Calculated properties

Q: What does ωB97X-D3(BJ) give for the reactant complex of the gas-phase ligand exchange MoOF4 + Al(N(CH3)2)3 → MoO(N(CH3)2)F3 + Al(N(CH3)2)2F (spin-zero state)?
A: The Al–F separation for the bond created by the reaction is 3.51 Å and the aluminum-fluorine bond order from Mayer analysis for the bond that the reaction forms is 0.00.

Q: What does ωB97X-V give for the activated complex through which RuOF₄ and Al(C₂H₅)₃ exchange ligands in the gas phase to form RuO(C₂H₅)F₃ and Al(C₂H₅)₂F (singlet-state reaction)?
A: The bond-forming Al···F distance is 1.95 Å and the Mayer bond order of the developing aluminum–fluorine bond is 0.33.

Q: What does ωB97X-D3(BJ) give for the gas-phase protolysis Al(CH3O)F2 + CH3OH → Al(CH3O)2F + HF?
A: The r(Al–F) of the reacting bond in the first reactant is 1.64 Å, the Mayer bond index for the Al-F bond that reacts in the first reactant is 1.13, the Hirshfeld partial charge on the Al atom of the first reactant is 0.80 e, the R_H–O (reacting bond in reactant 2) is 0.96 Å and the H–O Mayer bond order in the second reactant (reacting bond) is 0.98.

Task: estimate the ωB97X-D3(BJ) result for an intermediate of the gas-phase ligand exchange IrF6 + Al(N(CH3)2)3 → Ir(N(CH3)2)F5 + Al(N(CH3)2)2F (quartet, whose only reacting bonds are the old Al-N and the new Al-F) (remark: spin-contaminated).
Answer: Al–F separation for the bond created by the reaction 1.72 Å and aluminum-fluorine bond order from Mayer analysis for the bond that the reaction forms 1.02